Simulation summary

| compound | case | functional | remark | d(Si–N) [Å] | internuclear distance of the silicon-silicon bond [Å] | length of the Si-F bond to the adsorbed species [Å] | length of the Si-Cl bond to the adsorbed species [Å] |
|---|---|---|---|---|---|---|---|
| Si(100)-(2×1), with one NH2 and one H on each dimer, and every NH2 on the same side of the row | surface Si atom (bonded to N and Si, and to F and Cl of the adsorbate; 0.5 Å above the adsorbate-free surface's top heavy atom) beside reacted ClF3 (split into Cl (on Si) and 3 × F (on Si)), coverage 0.85 per nm² | r2SCAN+rVV10 | other products may be lower | 1.69 | 2.34 | 1.61 | 2.06 |